Calculated properties

According to DFT-r2SCAN, LaTa<sub>2</sub>Ir<sub>2</sub> (Fmmm) has a N(E) within ~0.4 eV of E<sub>F</sub> of 0.579 states/eV per atom.